Simulation summary

Within DFT-r2SCAN, iron replacing zinc (Fe_Zn) in cubic MgZn3Se4 [P-43m] (chemically ordered alloy) is found to have a nearest-neighbour Fe–Se distance, charge state +1 of 2.42 Å, a displacement of Fe from the lattice site in charge state +1 of 0.01 Å, a nearest-neighbour Fe–Se distance, charge state 0 of 2.47 Å and a displacement of Fe from the lattice site in charge state 0 of 0.01 Å.